DFT results

Compound  Case  Functional  Remark  Result
clean rutile SnO₂(110) slab  ordered monolayer of the phosphonic acid C7H9O3P (R-PO(OH)2 → RPO3H* + H*, R = benzyl, H* on a surface anion), 4.66 molecules/nm², 2 per cell  r²SCAN+rVV10 on rev-vdW-DF2 geometries  not checked against measurements; sensitive to the slab's thickness; not every molecule is bonded to the surface; a proton has passed between the heads, so the equation gives their average form  reaction energy per molecule relative to the uncoated surface and gas-phase molecules (negative = favorable) -3.15 eV
amorphous In-Ga-Zn oxide (In:Ga:Zn = 2:3:1)  O atom (bonded to 2 In and 1 Ga; 2.60 Å from the defect) at an O vacancy holding one H (charge -1; as H on metal; the missing O was bonded to 1 In and 2 Ga; nearest metals In at 1.8 Å, Ga at 1.8 Å, Ga at 2.4 Å, Zn at 2.8 Å and In at 2.9 Å)  HSE06 on r²SCAN geometries  such values missed their lab check; a learned potential made the glass; metals trap two of the electrons, and in HSE06 such forms are almost never as stable as charge +1  ¹⁷O quadrupolar coupling constant C_Q 5.34 MHz